Computed values

- C14H16CdN2O6S (space group #15): r2SCAN+rVV10 G-modulus 10.2 GPa, Young's modulus E 26.6 GPa, transverse contraction ratio 0.31, ρ 2.10 g/cm³, bulk modulus of elasticity 20.6 GPa, universal anisotropy factor A_U 3.8